Computed values

compound	symmetry	case	functional	remark	heat of formation [eV atom⁻¹]	measured
GaRuC	P21/m, No. 11	-	mBEEF	doubtful: it includes the strain energy of another functional's geometry	0.5	-
InPdF6	P-1, No. 2	-	DFT (r2SCAN)	-	-2.1	-
Sn5Se6	C2/m, No. 12	-	OFR2	doubtful: it includes the strain energy of another functional's geometry	-0.4	-
Ga4BP5	R3m, No. 160	-	PET-OMat-S (machine-learned potential)	-	-0.3	-
NiFeSe2	Pnnm, No. 58	-	vdW-DF2	doubtful: it includes the strain energy of another functional's geometry	0.2	-
Pt6CaB2	P6/mmm, No. 191	-	rMS-RPBEl	-	-0.6	-
NbMoB2	Amm2	-	DFT (PBEsol)	-	-0.7	-
HgSrBaP2	Cmc21, No. 36	-	SevenNet-l3i5 (machine-learned potential)	-	-0.9	-
Mg2SrTe3	P-3m1, No. 164	-	DFT (PBEsol)	-	-1.1	-
ordered Sn0.5Ge1.5Pb3	Imm2, No. 44	-	MS0	doubtful: it includes the strain energy of another functional's geometry	0.2	-
TiTaRe4	F-43m	-	SOGGA	-	-0.1	-
Pb2SrTe3	P-3m1, No. 164	-	PET-OMAD-S (machine-learned potential)	-	-0.8	-
CoCdOS	P4/nmm, No. 129	-	hybrid DFT (HSE06)	doubtful: it includes the strain energy of another functional's geometry	-0.9	-
Fe5PtPdNi3	Amm2	-	DFT (r2SCAN)	-	-0.2	-
CoRh2	C2/m, No. 12	-	DFT (r2SCAN)	-	0.0	-
InHg2CsTe4	I222, No. 23	-	r2SCAN+D3(BJ)	doubtful: it includes the strain energy of another functional's geometry	-0.5	-
C6BrI2N3O6	C2, No. 5	-	DFT-LDA	doubtful: it includes the strain energy of another functional's geometry	-0.2	-
AgLiSO4	I-4, No. 82	-	PBEsol+D3(BJ)	-	-1.5	-
TaNb2TiCo8	P3m1	-	MACE-MPA-0 (machine-learned potential)	-	-0.2	-
Ti2MoSeTe5	Cm	-	rVV10	-	-0.4	-
LuYLi2S4	I-4m2, No. 119	-	MACE-MPA-0 (machine-learned potential)	-	-1.8	-
Lu2Ba2O5	Ima2, No. 46	-	SCAN	doubtful: it includes the strain energy of another functional's geometry	-3.4	-
Ni2Pd5Sb	I4/mmm, No. 139	-	hybrid DFT (HSE06)	doubtful: it includes the strain energy of another functional's geometry	-0.4	-
Sc5GeTe4	I4/m, No. 87	-	DFT (PBEsol)	-	-1.2	-
Co6NiPd	Pm	Pm order with 56% unlike pairs	SevenNet-0 (machine-learned potential)	-	0.0	-
FeCu3Se2S2	Cmm2, No. 35	-	BEEF-vdW	doubtful: it includes the strain energy of another functional's geometry	-0.3	-
MgCrMn2B4	Pmmm	-	OFR2	-	-0.3	-
PdPt3S8	R-3m, No. 166	-	PET-OMAD-S (machine-learned potential)	doubtful: it includes the strain energy of another functional's geometry	-0.4	-
VTaZnO6	Cm, No. 8	-	DFT (PBEsol)	-	-2.3	-
Mn3Si	Pm-3n, No. 223	-	MACE-MPA-0 (machine-learned potential)	-	-0.3	Mn3Si (Fm-3m): formation enthalpy -25.6 kcal/mol (298 K)
CdAg2SiSe2Te2	C2, No. 5	-	MACE-MPA-0 (machine-learned potential)	-	-0.3	-
Ti2Sr2P2OF2	I4/mmm, No. 139	-	r2SCAN+rVV10	-	-2.7	-